According to PBEsol, a B_Ga center (site 6 of 6) in As1 Ga6 In2 P7 (R3m, rhombohedral) (1 in 18) has a substitution energy E_sub of 1.4 eV.

According to mTASK, a neutral O_i center in Mn1 O6 Sr1 Te1 (P312, trigonal) (27-atom cell) has a net spin magnetisation per cell of 9 Bohr magnetons and a max. atomic spin moment ms of 3.218 Bohr magnetons.

At the PBEsol level, a thin (001)-oriented layer of Rh3 Ti2 (about 8 Å thick, with Ni for the outermost Rh) shows a nearest-neighbor distance averaged over all atoms of 2.534 angstrom, a thickness excluding van der Waals radii of 5.545 angstrom and a substituent–host nearest-neighbor distance in the film of 2.488 angstrom.

According to r²SCAN+SOC, the (111) face of Ca8 Rh1 (Fm-3m, cubic) (19.1 Å film) has a work function Φ of 2.9 eV.

According to r2SCAN, Hf2TiPd4As4 (Pm) has an a of 6.491 angstrom, a lattice parameter b of 3.861 angstrom and a lattice constant c of 7.662 angstrom.

According to r2SCAN, Cu3Al (P3m1) has an a of 2.646 angstrom and a lattice constant c of 16.29 angstrom.

Experimentally, Al2O3 (C2/m) has a band gap of 7.4 eV (θ). According to LC-ωPBE, θ-Al2O3 (C2/m) has a calculated maximum bandgap in the neighbourhood of the Fermi energy of 12.26 eV and a calculated energy gap between occupied and unoccupied states of 12.26 eV.

According to r2SCAN, As substituting for S (site 2 of 4) in MgZn3S2Se2 (P3m1) (1 in 12) has a substitution energy E_sub of 2.5 eV.

According to PBEsol, a neutral V_Sr center in Ga4 Ir1 Ru2 Sr1 (R-3m, rhombohedral) (32-atom cell) has a density of states within about 0.4 eV of the Fermi energy of 0.558 states/eV per atom.

According to r²SCAN+rVV10, an I_Se center (6-fold site) in Ca1 Mn1 Se3 Sr1 (Cmcm, orthorhombic) (1 in 18) (remark: not the ground state; doubtful: it includes the strain energy of another functional's geometry) has a substitution energy E_sub of 1.9 eV.

According to MACE-MPA-0 (machine-learned potential), a neutral V_Se center (site 2 of 9) in ordered PtS0.2Se1.8 (P3m1, trigonal) (60-atom cell, from the pure elements) (remark: doubtful: it includes the strain energy of another functional's geometry) has an energy of formation of 1.4 eV.

According to r2SCAN, a neutral V_Ge center in Al6 Co1 Ge2 (P31m, trigonal) (27-atom cell) has a mean radial displacement of the defect's first coordination shell (positive outward) of -0.098 angstrom and a maximum host-atom displacement of 0.175 angstrom.

According to r²SCAN+D3(BJ), a Cl_I center (next to 3 Mg) in I6 Mg2 V1 (P-1, triclinic) (1 in 24) has an a of 4.107 angstrom, a lattice parameter b of 8.347 angstrom, a lattice constant c of 9.288 angstrom, an average distance from the impurity site to the 3 nearest atoms of 2.571 angstrom and a volumetric strain based on volume per atom of -1.087 %.

According to PBEsol, half-Heusler HfRhAs has an electron effective mass of 0.18 m0.

According to HSE06, a thin (101)-oriented layer of Ir1 Nb1 (about 9 Å thick, with Mn for the outermost Nb) has a total magnetic moment per atom of 0.9 μB per atom.

At the optB88-vdW level, the (110) surface of CaSn2S3 (I4/mmm) (5.7 Å film) shows a calculated band-gap energy of 1.8 eV.